PuScSn6 (P4/mmm); r²SCAN; net magnetic moment μ: 0.0 μB per atom
MoCoBa2O6 (#225); r2SCAN+U; net magnetic moment μ: 0.0 μB per atom